DFT results

Formula  Space group  Case  Functional  Remark  Threshold defect concentration (lowering the lattice thermal conductivity at 300 K by 10%) [cm⁻³]  Threshold defect concentration (lowering the lattice thermal conductivity at 300 K by 50%) [cm⁻³]
cubic diamond (carbon)  -  F on a lattice site (F_C), charge state -1, 2 unpaired electrons, free-carrier scattering neglected  PBEsol (partly with r2SCAN force constants) + T-matrix and Boltzmann transport  the same calculation in r2SCAN missed its lab check on dopants that give free carriers; leaves out scattering by the defect's spin or reorientation; from a small supercell, whose images affect the defect strongly  1.7e+18  2.4e+19
4H-silicon carbide  -  Cu interstitial defect (Cu_i), 4H, q = +1, without phonon-carrier scattering, isotropic average  PBEsol (partly with r2SCAN force constants) + T-matrix and Boltzmann transport  the same calculation in r2SCAN missed its lab check on dopants that give free carriers; the defect's scattering is probably a little low; from a small supercell, whose images affect the defect strongly  1.7e+18  5.3e+19
zinc blende Ge0.5Si0.5  F-43m  Ge-site Ta (Ta_Ge), ordered model, q = -1, spin moment 2 μB, without phonon-carrier scattering  PBEsol (partly with r2SCAN force constants) + T-matrix and Boltzmann transport  the same calculation in r2SCAN missed its lab check on dopants that give free carriers; leaves out scattering by the defect's spin or reorientation; from a small supercell, whose images affect the defect strongly; the real, disordered material conducts heat much less well  9.9e+17  2.8e+19
zinc-blende InP  F-43m  interstitial O, neutral  PBEsol (partly with r2SCAN force constants) + T-matrix and Boltzmann transport  the same calculation in r2SCAN missed its lab check; rough, as an atom is too loosely held to be harmonic  2.8e+18  5.1e+19